Computed values

| Formula | Case | Functional | Remark | Distance from the vacancy to the nearest O atom [Å] | O-to-vacancy distance d(O–vac) for the 2nd closest O atom [Å] | Distance from the vacancy site to its 2 nearest Zr neighbors [Å] | d(vacancy–Zr) for the 3rd closest Zr [Å] | Vacancy–Zr distance (4th nearest Zr atom) [Å] | d(vacancy–O) for the 3rd closest O [Å] |
|---|---|---|---|---|---|---|---|---|---|
| m-zirconium dioxide | vacant O lattice site, fourfold O site, charge +2 | DFT-r2SCAN | a lower structure may have been missed; this charge state may not be the stable one | 2.23 | 2.32 | 2.36 | 2.42 | 2.44 | 2.50 |